DFT results

Sr2HfZrO6 (Fm-3m) by revTPSS -> average electron effective mass 0.48 m₀
TaSbO5 (I4mm) by r2SCAN meta-GGA -> average electron effective mass 1.00 m₀
In₂GaAlO₆ (R3) by DFT (PBE) -> average electron effective mass 0.20 m₀
YAl₅N₆ (P3m1), +4.5% biaxial strain parallel to (11-20), zero out-of-plane strain by DFT-LDA -> average electron effective mass 0.30 m₀
Sc3InN4 (Cmmm), -1.2% biaxial strain in the (001) plane by DFT-LDA -> average electron effective mass 0.25 m₀
HfTi₂SiO₈ (Pmmm) by DFT (PBE) -> average electron effective mass 0.88 m₀
Sr₂PbTiO₆ (P4mm), strained +3% in shear between [110] and [001] by mBJ -> average electron effective mass 0.42 m₀
rutile ZnF₂ (P4₂/mnm), +1.6% [100] uniaxial strain by LDA (VWN) -> average electron effective mass 0.42 m₀
orthorhombic ZnGeN2 (Pna21), +3% uniaxial strain along [010], other dimensions held by DFT (PBE) -> average electron effective mass 0.16 m₀
MgCd₄Se₃Te₂ (R3m) by DFT (PBEsol) (remark: doubtful: the gap is so narrow that the bands may be inverted) -> average electron effective mass 0.06 m₀
Sn₂SO₅ (C2/m), in the unit cell of Pb₂SO₅ by DFT (PBEsol) -> average electron effective mass 0.58 m₀
PbZnTe₂ (P-4m2) by DFT (PBE) (remark: doubtful: the gap is so narrow that the bands may be inverted) -> average electron effective mass 0.23 m₀